YAl2 [Fd-3m]
functional: DFT-PBEsol
remark: without LO-TO splitting
highest phonon wavenumber at q = 0 (without LO–TO splitting): 398 cm^-1

NiAs-type RhBi
functional: DFT-PBE
remark: without LO-TO splitting
highest phonon wavenumber at q = 0 (without LO–TO splitting): 189 cm^-1

rutile titanium(IV) oxide [P42/mnm, no. 136], +1.5% biaxial strain in the (100) plane
functional: DFT-PBE
remark: without LO-TO splitting
highest phonon wavenumber at q = 0 (without LO–TO splitting): 758 cm^-1
experiment: unstrained TiO2 (rutile, P42/mnm): highest zone-centre phonon = 826 cm⁻¹ (single crystal, B2g mode)

NaLiAg2Te2 [P-3m1, no. 164]
functional: PET-OMat-S (machine-learned potential)
remark: without LO-TO splitting
highest phonon wavenumber at q = 0 (without LO–TO splitting): 228 cm^-1